europous carbonate [R3m]
functional: DFT-r2SCAN
magnetic moment: 1.40 μB/atom

MgFeS2 [P4/mmm]
functional: DFT-r2SCAN
magnetic moment: 0.00 μB/atom

WFe2B2 [Pmc2_1]
functional: DFT-PBE
magnetic moment: 0.00 μB/atom

Ac3BiO6 [P3m1]
functional: DFT-r2SCAN
magnetic moment: 0.00 μB/atom

TaI3Br2 [P63/mmc]
functional: optB86b-vdW
magnetic moment: 0.00 μB/atom

MgMn5Te8 [P-3m1]
functional: DFT-HSE06
magnetic moment: 0.36 μB/atom

Ca2In2Te3 [R-3m]
functional: DFT-r2SCAN
magnetic moment: 0.00 μB/atom

Pb2CdO2Br2 [C2/m]
functional: r²SCAN+rVV10
magnetic moment: 0.00 μB/atom